Computed values

[PET-OMat-S+D3(BJ) (machine-learned potential)] In2Ga4AsP3Sb2 [C2]: Hill-averaged shear modulus G_H = 27.79 GPa, isotropic Young's modulus in the Voigt–Reuss–Hill (VRH) scheme = 72.18 GPa, ν_H = 0.299, calculated Vickers hardness (empirical relation) = 4.196 GPa, longitudinal wave velocity of the polycrystalline aggregate = 4.370 km s⁻¹, speed of sound (shear waves, polycrystal) = 2.341 km s⁻¹
[HISS] Pb₃CdS₂Se₂ [Pmm2]: calculated VBM–CBM gap = 0.7 eV